Simulation summary

Crystal, Symmetry, Method, Remark, Total (electronic + ionic) dielectric constant
BAl2PAs2, P3m1, PBEsol, doubtful, 12